{"formula": "bare Cu(111)", "case": "reaction RuO4 → RuO3* + O*, 0.88 nm² cell, gas at 10 Pa", "xc": "transition-state theory on optB88-vdW//r2SCAN+rVV10", "remark": "r2SCAN+rVV10 missed its lab check on sticking probabilities; a higher saddle may lie on the way", "Arrhenius activation energy of the surface reaction starting from the adsorbed state at 250 °C [eV]": 0.79, "log10 of the forward rate constant from the adsorbed state (s⁻¹) at 250 °C": 5.4, "common logarithm of the rate coefficient for the reverse process (per second) at 250 °C": 8.8, "log10 of the forward rate per site in s⁻¹ at 250 °C, ignoring the reverse reaction": 4.2}
{"formula": "surface reaction CH₃CH₂CH₃* → CH₃CH₂CH₂* + H* on the Si-terminated PtSi(011) surface (axes b < a < c)", "xc": "rev-vdW-DF2", "remark": "not checked against measurements", "Δ_rE for separately adsorbed species [eV]": -1.04}
{"formula": "Pt in place of one Rh atom 4.5 Å below the stepped Rh(211) surface", "xc": "rev-vdW-DF2", "remark": "this method missed its lab check on pure metals", "substitution energy of Pt for Rh relative to bulk Pt and bulk Rh [eV]": -0.05}
{"formula": "an O vacancy near the interface of amorphous HfO2 on amorphous In2O3", "case": "1.3 Å into the amorphous In2O3 from interface 1", "xc": "HISS", "remark": "one site in one model; one charge is only metastable; the glass itself may hold the carrier; a nearby site is lower; a lower state of another sort isn't counted; a lower structure may be missing; the same calculation in HSE06 missed its lab check", "(+2/0) charge transition level above the a-In₂O₃ VBM [eV]": 3.81}